Calculations on a Pd_Ti center in rutile (TiO₂) (charge +2, spin 1, about Cs symmetry, nucleus: Ti with 6 O at 1.82 to 2.18 Å, 2.18 Å from the atom with the most spin, mean of 2 alike) with DD-PBE0 on HSE06 geometries (remark: hardly checked against measurements for such a metal; a lower, rearranged state exists) yield a ⁴⁷Ti Fermi contact term a_iso of 0.96 MHz and a dipolar hyperfine constant T for ⁴⁷Ti (A∥ = a_iso + 2T) of -0.04 MHz.
Calculations on the Zn_Al–Ti_Al complex in AlN (charge +1, spin 1/2, about Cs symmetry, nucleus: Ti with 4 N at 1.89 to 1.93 Å, part of the defect, 4.95 Å from the atom with the most spin) with HSE06 (remark: transition-metal guests' couplings missed their lab check) yield a ⁴⁷Ti Fermi contact term a_iso of -2.10 MHz and a dipolar hyperfine constant T for ⁴⁷Ti (A∥ = a_iso + 2T) of -0.20 MHz.
With r²SCAN on HSE06 geometries, we obtain for the Ti_Hf–Sr_Hf complex in monoclinic HfO₂ (charge -1, spin 1/2, about C1 symmetry, nucleus: Ti with 6 O at 1.84 to 2.17 Å, part of the defect, 2.85 Å from the atom with the most spin) (remark: transition-metal guests' couplings missed their lab check; this charge is never the stable one; in a test radical the isotropic part was over 25% off the all-electron value) a ⁴⁷Ti Fermi contact term a_iso of 3.03 MHz and a dipolar hyperfine constant T for ⁴⁷Ti (A∥ = a_iso + 2T) of -0.20 MHz.
Calculations on the Ti_Mg–Ga_Mg complex in MgO (charge -1, spin 1, about C2v symmetry, nucleus: Ti with 6 O at 2.16 to 2.28 Å, part of the defect and with the most spin) with HSE06 (remark: transition-metal guests' couplings missed their lab check; much of the isotropic part may be the PAW potential's error; the orbital term is left out, and may be large) yield a ⁴⁷Ti Fermi contact term a_iso of 36.3 MHz.
With DD-PBE0 on HSE06 geometries, we obtain for the Ti_Si–Be_Si complex in 4H-SiC (4H polytype, charge 0, spin 1, on the hexagonal site of Si and the quasi-cubic site of Si, about Cs symmetry, nucleus: Ti with 4 C at 1.99 to 2.06 Å, part of the defect, 4.33 Å from the atom with the most spin) (remark: transition-metal guests' couplings missed their lab check; much of the isotropic part may be the PAW potential's error; the orbital term is left out, and may be large) a ⁴⁷Ti Fermi contact term a_iso of -2.89 MHz.